According to rev-vdW-DF2, PbS (space group Cmcm) has a directionally averaged hole effective mass (harmonic mean) of 0.206 m_0. In the lab, PbS (Fm-3m) shows a hole mass of 0.1 m_e.
According to PBEsol, Mn$_{3}$Co$_{4}$Al (space group Cmmm, No. 65) ((001)-plane biaxial strain: +0.75%) has an average volume per atom of 11.2 Å³/atom.